Calculated properties

[HSE06 on r2SCAN geometries] low-density a-InGaZnO4 model with ρ = 5.53 g·cm⁻³, Zn atom (bonded to 4 O; 2.52 Å from the defect) at interstitial H (charge +1; as a hydroxyl; nearest metals Zn at 2.5 Å, In at 2.6 Å, In at 2.6 Å, In at 2.7 Å and Ga at 2.9 Å) (remark: such values missed their lab check; a learned potential made the glass): quadrupole coupling C_Q of ⁶⁷Zn = -9.5 MHz